reduced-density amorphous InGaZnO4 (ρ = 4.75 g cm⁻³), O atom (neighbours Ga at 1.81 Å (which has 4 O), Ga at 1.85 Å (4 O), Zn at 1.96 Å (4 O)), sample 5, generated by quenching, no defect introduced | r²SCAN ΔSCF (remark: not checked against measurements; a learned potential made the glass) | core-electron binding energy shift ΔCEBE of O 1s from the O mean in the defect-free film: 0.36 eV